Simulation summary

H interstitial defect in a low-density amorphous InGaZnO4 network (5.24 g cm⁻³), O-In2Zn2 sites, averaged; DFT (r2SCAN) (remark: a learned potential made the glass; not checked against measurements); energy relative to the average O site (charge +1) -0.05 eV